Computed values

| compound | space group | case | theory | result |
|---|---|---|---|---|
| Mg3Y2Si3N8 | Pm | neutral missing nitrogen atom (site 4 of 6), supercell size: 32 atoms | hybrid DFT (HSE06) | calculated widest gap near the Fermi level 1.097 eV; calculated gap between filled and empty levels 0.000 eV |
| AsP | R-3m | sheet, N = 2 layers | r2SCAN+D3(BJ) | cleavage energy 0.5 J/m² |
| RuPtNi2Al2 | P4mm | neutral Ru vacancy, 24-atom cell | DFT (r2SCAN) | density of states within about 0.4 eV of the Fermi level 0.738 states/eV per atom |
| Co8Au | I4/mmm | - | hybrid DFT (HSE06) | calculated band gap 0.0 eV |
| WRh | P4/mmm | (110) slab, 7.7 Å slab | MS-PBEl | density of states within about 0.2 eV of the Fermi level 0.987 states/eV per atom |
| CdNiF4 | Cmmm | - | N12-SX | largest spin moment on one atom 1.798 μB |
| MgCu2SiS4 | Pmn21 | B substituting for Cu, 1 in 8 | DFT (r2SCAN) | lattice constant a 7.411 Å; lattice constant b 6.669 Å; lattice constant c 5.941 Å; mean distance from the doped site to its 4 nearest neighbours 1.964 Å; change in volume per atom -1.807 % |
| Hf2NiSi2 | P4/mbm | - | hybrid DFT (HSE06) | elastic Debye temperature 423.5 K |